Q: What does DFT (r2SCAN) give for interfacial C in the Cu(111)/Ta-TaN(0001) coincidence interface (Ta-terminated TaN, WC structure type) (energetically preferred site, 0.66 nm² of interface per solute atom, 4:3 surface cells matched at 30°, mismatch strain of -0.6% and -0.6% taken up by TaN) (remark: an idealized interface, with no sites tried inside the TaN; the two sides sheared, so it depends on the coverage)?
A: The shortest C-Cu distance from the solute is 1.89 Å, the shortest C-Ta distance from the solute is 2.07 Å, the Bader partial charge of the C impurity atom is -1.46 e and the carbon solute atomic volume from Voronoi analysis is 8.8 Å3.